Computed values

compound; space group; case; functional; remark; result
transition state in the aqueous cleavage of the Si-H bond of Si(CH3)3-H (a cluster model of hydrogen-rich SiC or SiCO) by HF; -; "3 further explicit waters, etchant at 1 mol/L, direct path with no adduct; at this point: Si-F forms, Si-H breaks and 4 H transfers"; B3LYP-D4/C-PCM; -; "Si-H distance (bond to the leaving group) 1.644 Å; magnitude of the imaginary frequency 590 cm-1; Si-F distance (forming bond) 1.918 Å; angle between the forming bond and the bond to the leaving group 171 degrees"
α-Al₂O₃; -; lanthanum-on-aluminum substitution paired with an yttrium-on-aluminum substitution, charge 0, atom: O with 2 Al at 1.80 to 1.92 Å, 1 La at 2.15 Å and 1 Y at 2.22 Å, 2.1 Å from the defect; r²SCAN; -; "Bader charge of O (ground state) -1.52 e; change in the Bader charge of O (from the perfect crystal) 0.15 e"
a-In–Ga–Zn–O with cation ratio In:Ga:Zn = 10:1:1; -; "Ga atom (with a share of the trapped electrons; neighbours O at 1.88, 1.89 and 1.89 Å; nearest metal In at 2.75 Å; 1.5 Å from the defect) at an O vacancy (charge 0; the missing O was bonded to 2 In and 1 Ga; nearest metals Ga at 1.5 Å, In at 1.6 Å, In at 2.3 Å, In at 3.2 Å and In at 3.5 Å)"; LAK ΔSCF on r²SCAN geometries; "not checked against measurements; a learned potential made the glass"; core-level Ga 2p binding-energy shift (relative to its element's mean in the defect-free film) 0.02 eV
Ru₅₄W₃₆N₁₀ (amorphous); -; melt-quenched; GGA-PBEsol; "not fully relaxed; a learned potential made the glass"; density of states at the Fermi level 0.77 states/(eV atom)
elementary step HCOOH(ad) → HCOO(ad) + H(ad) on acac-modified Ir(111) (ligand density 3.1 nm⁻²); -; 1.61 nm² cell, acac: acetylacetonate; rev-vdW-DF2; "this method missed its lab check on clean surfaces' barriers; the layer has a lower arrangement that the search missed; counts from the reactant's rearranged layer; the top may be too high, as its layer is in a higher form than the reactant's; the search may have missed a lower arrangement of the layer; any barrier to entering the layer is left out"; energy of the transition state relative to the gas-phase reactant 0.15 eV
wurtzite Al0.75Sc0.25N with Si on 6.25% of the cation sites and compensating vacancies on 2.08% of the cation sites; -; (0001) film at -3% biaxial strain, one quasi-random Al32Sc12Si3N48 cell, lowest unconstrained path found for polarization reversal in 48 formula units; r²SCAN+rVV10; -; "volume per cation site (at the transition state) 22.29 Å³; c/a ratio (at the transition state) 1.702; calculated band gap (at the transition state) 2.90 eV"
the reaction Al(C2H5)3* → Al(C2H5)2* + C2H5* on Al/Rh-terminated RhAl(110) precovered with 3.0 PF3 per nm²; -; 1.01 nm² cell; harmonic transition-state theory on RPBE//rev-vdW-DF2; "a bond is so stretched that an adsorbate may be little more than its pieces; the layer rearranges into a higher form than its reference, and a lower one may exist; an adsorbed state may be short-lived; it may split as it lands; may be too fast, as any rise to the separated fragments isn't counted; the reactant is unbound in this method, so this means little"; "log10 of the forward rate constant in s⁻¹ (200 °C) 9.7; log10 of the forward rate constant in s⁻¹ (300 °C) 10.2; log10 of the forward rate constant in s⁻¹ (400 °C) 10.5"
a-Si:H with C_H = 10 at.% (simulation cell: H₁₂Si₁₀₈); -; reaction Si-Si + H2S → Si-SH + H-Si of one molecule with one Si-Si bond, at one 2.36 Å bond picked as typical, with the attacked Si bonded to 4 Si, and the leaving Si to 4 Si at angles of 88°, 102° and 111° to the bond; r²SCAN+rVV10; "barely checked against measurements; a learned potential made the glass; other bonds change too; probably about 0.2 eV too low, to judge by coupled cluster on molecules; includes the molecule's move from another atom, where it may react more easily"; activation barrier (from the molecule's lowest state beside the bond) 0.45 eV
Sr:Hf₀.₅Zr₀.₅O₂ in the antipolar Pbca phase, 3.12 cation% Sr, with compensating V_O on 1.56% of O sites; -; clamped to the polar phase's (111) plane at 0% biaxial strain, in its own lowest orientation, one quasi-random Zr16Hf15SrO63 cell; LDA; not checked against measurements; calculated band gap (counting any defect levels) 3.87 eV
fully H-covered Si(111) (one terminal H per top Si); -; "O atom (in ClOS; bonded to S, and to Si of the surface) of reacted SOCl2 (split into ClOS (on Si) and Cl (on Si)), coverage 0.87 per nm²"; r²SCAN on r²SCAN+rVV10 geometries; other products may be lower; "Bader charge of O (ground state) -1.38 e; Bader charge of O (with the core hole, counting its charge) -0.84 e; adsorbate's gain of Bader electrons with the core hole (which overstates the charge transfer) 0.19"
intact Zn-O bond near the interface of a-Al₂O₃ on ZnO(11-20); -; 0.1 Å into the ZnO from interface 1, total charge 0, reaction: Zn-O + H2 → Zn-H + H-O; RPBE + transition-state theory with a kT/h prefactor; "one path at one site in one model; the reactants have a lower arrangement; not checked against measurements"; "log10 of the zero-point-corrected forward rate per second (at 125 °C) 9.5; log10 of the zero-point-corrected forward rate per second (at 400 °C) 11.1"
Si on Ga's site with added H near the interface of pseudomorphic Al0.25Ga0.75N on GaN(0001); -; 4.2 Å into the Al0.25Ga0.75N from interface 1, the Ga face, (0001), of GaN against Al0.25Ga0.75N; HISS; "one site in one model; a metastable level in HSE06; the passivant doesn't stay bonded at the defect; the same calculation in HSE06 missed its lab check"; transition level above valence band of GaN (+1/0) 1.87 eV
ordered Hf₀.₅Zr₀.₅O₂; Pc; fluorine-on-oxygen substitution paired with an yttrium-on-hafnium substitution, polar orthorhombic phase, Hf and Zr in alternate (001) planes, charge -1, spin 1/2, on the O site with 1 Hf and 2 Zr at a mean 2.11 Å, about C1 symmetry, nucleus: Zr with 7 O at 2.07 to 2.21 Å, 3.31 Å from the atom with the most spin; PBEsol on HSE06 geometries; "hardly checked against measurements for such a metal; this charge is never the stable one; the orbital term is left out, and may be large; the isotropic part lacks core polarization"; axial ⁹¹Zr hyperfine coupling b (A∥ = a + 2b) -4.70 MHz
ordered Ga₀.₇₅Al₀.₂₅P; P-43m; lanthanum-on-gallium substitution, an ordered alloy; r²SCAN; -; "unpaired electrons (charge +1) 1; unpaired electrons (charge 0) 0.0; local moment on the La atom (charge +1, in its PAW sphere) 0.07 μB"
O₃ on copper (100) covered by half a monolayer of Cl in fourfold hollow sites (c(2×2) overlayer); -; coverage 0.99 per nm², reacted: split into O2 (unbound) and O (on Cu), 1 O-O bond opened; rev-vdW-DF2; "not checked against measurements; other products may be lower"; reactive adsorption energy from the gas (negative if exothermic) -1.41 eV
amorphous InGaZnO₄ (a-InGaZnO₄); -; "O atom (bonded to 2 In and 1 Ga; 2.96 Å from the defect) at an O vacancy with one H 3.5 Å away (charge -1; as H on metal; the missing O was bonded to 3 In and 1 Zn; the metals nearest to the vacant site are Zn at 1.5 Å, Zn at 1.7 Å, Zn at 1.8 Å, Zn at 2.4 Å and Zn at 3.2 Å)"; LAK on r²SCAN geometries; "such values missed their lab check; a learned potential made the glass; metals trap two of the electrons, and in HSE06 such forms are almost never as stable as charge +1; includes a lasting rearrangement of the glass"; quadrupole coupling C_Q of ¹⁷O 2.96 MHz
β-Si3N4(0001) with 6.0 NH2 and 6.0 NH per nm²; -; "reaction N-Si(SiCl3)Cl2* + N2H4 → N-Si(SiCl3)Cl(NHNH2)* + HCl (co-reactant's ligand exchange; following N-H* + Si2Cl6 → N-Si(SiCl3)Cl2* + HCl; the grafted Si is bonded to one NH of the surface; SiCl3 = trichlorosilyl), 1.50 nm² cell"; r²SCAN+rVV10; -; length of the new Si-N bond in the product 1.70 Å
wurtzite GaN; P63mc; Fe on Ga's site next to a vacancy of N, net spin 5 μB at charge +3 and 4 μB at charge +2, in a metastable form at charge +2; HSE06 + one-dimensional multiphonon theory; "the carrier moves to other atoms on the way, and a lower barrier may exist; from an extrapolated curve; other routes probably dominate; such values missed their lab check badly, and real capture can be far faster"; "direct multiphonon capture cross-section at 300 K (electron capture at charge +3) 6.9e-24 cm²; direct multiphonon capture cross-section at 450 K (electron capture at charge +3) 7e-23 cm²; direct multiphonon capture coefficient at 300 K (electron capture at charge +3) 1.8e-16 cm³/s; activation energy of the capture cross-section near 300 K (electron capture at charge +3) 0.12 eV"
gaseous EtCOOH; -; name: propionic acid; binary-encounter-Bethe (BEB) theory on G0W0 levels//ωB97X-D3(BJ); not checked against measurements; "total electron-impact ionization cross section at 100 eV 10.7 Å²; total electron-impact ionization cross section at 200 eV 8.88 Å²; total electron-impact ionization cross section at 500 eV 5.39 Å²; total electron-impact ionization cross section at 1000 eV 3.31 Å²"
clean AlN(10-10); -; "C atom (bonded to O and W, and to N of the surface; C-O 1.33 Å, C-W 2.22 Å, C-surface N 1.35 Å) of intact adsorbed W(CO)6, coverage 1.08 per nm²"; HSE06 ΔSCF on r²SCAN+rVV10 geometries; "its lab check passed, but had no case like this; at best metastable, as a reacted form is lower; a bond of the surface opens; less sure, as electrons probably drifted into a level that the hole pulls down"; core-level C 1s binding energy (from the vacuum level of the adsorbate-free surface, calibrated to one measured line) 291.14 eV
layer of atomic F on the Si/Ti-terminated C54-TiSi2(131) surface; -; axes a < b < c, 5.4 F atoms/nm²; r²SCAN+rVV10 on rescaled rev-vdW-DF2 geometries; the same calculation in rev-vdW-DF2 missed its lab check on pure metals; mean adsorption energy per F atom (F taken from gaseous HF minus ½ H2, negative if exothermic) -1.64 eV
Si₀.₅Ge₀.₅(100)-(2×1):Cl with one Cl per dimer atom; -; "surface Si atom (bonded to Si and 2 Ge, and to C of the adsorbate; 2.0 Å below the adsorbate-free surface's top heavy atom) beside reacted AlEt3 (split into C4H10AlCl (with Cl from the slab, with no bond to the surface) and C2H5 (on Si)), coverage 0.82 per nm²"; HSE06 ΔSCF on r²SCAN+rVV10 geometries; "its lab check passed, but had no case like this; one random arrangement of the alloy; other products may be lower"; "core-level Si 2p3/2 binding energy (from the vacuum level of the adsorbate-free surface, calibrated to one measured line) 105.47 eV; core-level Si 2p3/2 binding-energy shift (relative to the substrate's own line) 0.03 eV"
the reaction Al(hfac)(CH3)2* → Al(CH3)2* + hfac* on Al/Cu-terminated η2-CuAl(001) (axes b < c < a); -; hfac: hexafluoroacetylacetonate; RPBE//rev-vdW-DF2; this method puts whole depositions too far uphill; reaction energy (each species adsorbed separately) 0.49 eV
NbB₂; P6/mmm; antimony-on-boron substitution; PBEsol on r²SCAN geometries; not checked against measurements; solution energy (against bulk Sb and bulk B) 9.50 eV